We ran r²SCAN+rVV10 on parallel bilayer InSe with AbbA BccB stacking (in-plane lattice strained -4% along both axes, site letters run upward, cations lowercase and anions uppercase) (remark: not checked against measurements) and found that its valence band edge E_v relative to the upper vacuum level (at fractional position 0.21 along the line from Γ to K) is -6.207 eV, its contribution of layer 1 from the bottom to the valence band maximum is 50 %, its contribution of layer 2 from the bottom to the valence band maximum is 50 %, its Γ-point CB edge position vs. top vacuum level is -3.979 eV, its projected weight of the lowest-energy conduction band state on layer 1 from the bottom is 50 % and its projected weight of the lowest-energy conduction band state on layer 2 from the bottom is 50 %.

We ran r²SCAN+rVV10//rev-vdW-DF2 on the dissociation of adsorbed CHNC(CH₃)NC into adsorbed CNC(CH₃)NC and H on Ru(10-15) (remark: not checked against measurements) and found that its reaction energy for separately adsorbed reactants and products is -0.51 eV.

We ran r²SCAN+rVV10 on originally bare MgO(100) in which 11.4 O per nm² were replaced by 2 F apiece (surface unit cell of 1.41 nm²) (remark: a rebuilt layer, which a real surface needn't reach; from a provisional projection; the slab may be too thin) and found that its initial mean ICOHP of intact Mg–O backbonds, surface Mg later bonded to 2 added F is -1.42 eV and its back-bond strength as mean ICOHP after modification, intact Mg–O bonds of surface Mg bonded to 2 added F is -1.49 eV.

We ran r²SCAN on HSE06 geometries on the C_O–C_O complex in monoclinic HfO₂ (charge +1, spin 1/2, on the O site with 3 Hf at a mean 2.08 Å and the O site with 3 Hf at a mean 2.08 Å, about C1 symmetry, nucleus: O with 4 Hf at 2.13 to 2.30 Å, 2.73 Å from the atom with the most spin) (remark: in a test radical the isotropic part was over 25% off the all-electron value) and found that its isotropic ¹⁷O hyperfine constant A_iso is -7.40 MHz and its b(¹⁷O) in A∥ = a + 2b is -2.27 MHz.